Simulation summary

Within r2SCAN ΔSCF, the Ge–F complex (Ge(Si)–Fᵢ) in alpha-quartz silicon dioxide (space group P3₂21, no. 154) (charge -1, atom: O with 1 Si at 1.62 Å and 1 Ge at 1.79 Å, 1.8 Å from the defect) (remark: such values missed their lab check) is found to have a core-level O 1s binding-energy shift (relative to the perfect crystal) of -1.92 eV, an initial-state part of the O 1s shift (relative to the perfect crystal) of -1.41 eV and a final-state (screening) part of the O 1s shift (relative to the perfect crystal) of -0.51 eV.
An O atom (bonded to 2 Si at 1.67 to 1.73 Å and 1 In at 2.26 Å; 5.1 Å from the defect's centre; 1.8 Å into the amorphous SiO2 from the interface) at an O vacancy (charge 0; 0.4 Å into the amorphous SiO2 from the interface) in a stack of amorphous SiO2 on amorphous InGaZnO4 (model 2) was studied in HSE06 ΔSCF (remark: atoms' shifts narrowly missed their lab check; one small model of the interface; includes a wider rearrangement of the stack; includes this model's interface dipole), where its core-level O 1s binding-energy shift (relative to the mean line inside the amorphous InGaZnO4 without the defect) equals 2.34 eV.
An O atom (neighbours Ga at 1.82 Å (which has 4 O), Ga at 1.85 Å (4 O), In at 2.07 Å (5 O); 2.33 Å from the defect) at an O vacancy (charge +2; the missing O was bonded to 2 In, 1 Ga and 1 Zn; nearest metals Ga at 2.0 Å, In at 2.1 Å, In at 2.5 Å, Zn at 2.6 Å and Zn at 3.2 Å) in amorphous In-Ga-Zn oxide (In:Ga:Zn = 4:2:3) was studied in r2SCAN ΔSCF (remark: not checked against measurements; a learned potential made the glass; without the cell's charged background, about 0.2 eV higher per unit of positive charge), where its core-level O 1s binding-energy shift (relative to its element's mean in the defect-free film) equals 0.56 eV.
Within r2SCAN ΔSCF, a Cd-on-Al substitution (Cd(Al)) in sapphire (aluminium oxide) (charge -1, atom: O with 3 Al at 1.81 to 1.93 Å and 1 Cd at 2.32 Å, 2.3 Å from the defect) (remark: such values missed their lab check) is found to have a core-level O 1s binding-energy shift (relative to the perfect crystal) of -1.06 eV, an initial-state part of the O 1s shift (relative to the perfect crystal) of -0.96 eV and a final-state (screening) part of the O 1s shift (relative to the perfect crystal) of -0.10 eV.
Within PBEsol ΔSCF on HSE06 geometries, an O atom (bonded to 2 Ga at 1.88 to 1.89 Å and 1 In at 2.07 Å; 1.1 Å into the amorphous InGa3Zn2O8 from the interface) in a stack of bilayer of a-Al₂O₃ on top of a-InGa₃Zn₂O₈ (remark: atoms' shifts narrowly missed their lab check; one small model of the interface) is found to have a core-level O 1s binding-energy shift (relative to the mean line inside the amorphous InGa3Zn2O8) of -0.08 eV, an initial-state part of the O 1s shift (relative to the mean line inside the amorphous InGa3Zn2O8) of -0.26 eV and a final-state (screening) part of the O 1s shift (relative to the mean line inside the amorphous InGa3Zn2O8) of 0.18 eV.
Within HSE06 ΔSCF, an O atom (bonded to 2 Si at 1.62 to 1.64 Å with an angle of 140°; 2.6 Å from the defect's centre; 5.1 Å into the amorphous SiO2 from the interface) at an O vacancy (charge 0; 5.6 Å into the amorphous SiO2 from the interface) in a stack of SiO2 on Si(111) (remark: atoms' shifts narrowly missed their lab check; one small model of the interface) is found to have a core-level O 1s binding-energy shift (relative to the mean line inside the amorphous SiO2 without the defect) of -0.56 eV.
Within r2SCAN ΔSCF, P on O's site in bixbyite In2O3 (space group Ia-3) (charge +1, atom: O with 1 P at 1.70 Å and 2 In at 2.21 to 2.23 Å, 1.7 Å from the defect) (remark: such values missed their lab check) is found to have a core-level O 1s binding-energy shift (relative to the perfect crystal) of 1.53 eV, an initial-state part of the O 1s shift (relative to the perfect crystal) of 1.40 eV and a final-state (screening) part of the O 1s shift (relative to the perfect crystal) of 0.13 eV.
Within HSE06 ΔSCF on r2SCAN geometries, an O atom (of a hydroxyl; neighbours Ga at 1.88 Å (which has 4 O), Zn at 2.05 Å (5 O), Zn at 2.24 Å (5 O); H at 1.010 Å; 1.01 Å from the defect) at interstitial H (charge +1; as a hydroxyl; nearest metals Zn at 2.3 Å, Ga at 2.4 Å, Ga at 2.7 Å, Zn at 2.8 Å and Zn at 3.2 Å) in amorphous In-Ga-Zn oxide (In:Ga:Zn = 1:1:4) (remark: a learned potential made the glass; includes a lasting rearrangement of the glass; without the cell's charged background, about 0.2 eV higher per unit of positive charge) is found to have a core-level O 1s binding-energy shift (relative to its element's mean in the defect-free film) of 1.58 eV.